Calculated properties

Formula & Symmetry & Case & Method & Result \\
\hline
GeSbTe & #12 & start: HSE06 & G0W0 from HSE06 with spin-orbit coupling & energy margin of the class assignment at the G0W0 level 0.08 eV; E$_{inv}$ (G0W0, negative for inverted bands) 0.08 eV \\
PbSb$_2$Te$_4$ & #166 & start: HSE06 & G0W0 from HSE06 with spin-orbit coupling & energy margin of the class assignment at the G0W0 level 0.21 eV; E$_{inv}$ (G0W0, negative for inverted bands) -0.21 eV \\
BiGeTe$_3$ & #162 & start: HSE06 & G0W0 from HSE06 with spin-orbit coupling & energy margin of the class assignment at the G0W0 level 0.30 eV; E$_{inv}$ (G0W0, negative for inverted bands) 0.30 eV \\
Ca$_4$Au$_3$Sb & #139 & - & G0W0 from HSE06 with spin-orbit coupling & energy margin of the class assignment at the G0W0 level 0.70 eV \\